DFT-PBEsol predicts that the Ruddlesden-Popper phase Sr4Ti3O10 with 1 La-for-Sr and 1 Na-for-Sr substitutions per 2 formula units (lowest arrangement found, stress-free, space group P1, the ideal Ruddlesden-Popper cell's axes a ≤ b) (remark: not checked against measurements; the Ruddlesden-Popper cell can't hold tilts that may lower it; includes local shifts around the defects) has an average polar shift of Ti in the a direction of 0.003 angstrom, a mean Ti polar displacement along the b axis of 0.024 angstrom and a polar displacement parallel to c averaged over titanium sites of 0.028 angstrom.